Calculated properties

Compound, Space group, Theory, Result
Co2Ge2NiPtSi2, P4mm, MACE-MPA-0 (machine-learned potential), V/N 13.1 Å³ per atom
Bi2CoNiO6, P4mm, DFT-LDA, DOS near E_F (about ±0.2 eV) 0.724 states/eV per atom; largest local spin magnetic moment μ_spin 0.000 Bohr magnetons